Computed values

Calculations on the (100) surface of Pd3Au3Cu2 in Immm (9.8 Å film) with EAM (force field) yield a surface energy per unit area of 1.40 J/m².
With r2SCAN meta-GGA, we obtain for the (100) surface of PtZn3 in I4/mmm (3.7 Å film) (remark: doubtful) a work function φ of 3.56 eV.
Calculations on the (100) surface of Cu8GaAl2 in P-1 (10.6 Å film) with DFT (PBEsol) yield a surface energy per unit area of 1.83 J/m².
Calculations on the (100) MgMnGe surface in P4/nmm (7.7 Å thick) with MACE-MPA-0 (machine-learned potential) yield a surface energy per unit area of 1.08 J/m².
Calculations on the (001) tetragonal YNbO4 surface (8.2 Å thick) with SCAN+rVV10 yield an ionisation energy of 7.60 eV.
With SG4, we obtain for the (010) surface of TaNiGe in Pnma (5.6 Å film) a work function φ of 4.63 eV.
Calculations on WV2O5N in Pc (large pair separation) with HSEsol (remark: doubtful: it includes the strain energy of another functional's geometry) yield a binding energy Eb of the defect pair (negative for attraction) of -0.038 eV.
With DFT (PBEsol), we obtain for Sc2As in P-62m a formation energy per atom of -1.02 eV/atom.